1. Zn in place of one Al atom in the top plane of the Al-terminated NiAl(100) surface: r2SCAN+rVV10 on rescaled rev-vdW-DF2 geometries (remark: the same calculation in rev-vdW-DF2 missed its lab check on pure metals) solute segregation energy (zero at the corresponding site 5.7 Å deep, negative where this site is more stable) -0.72 eV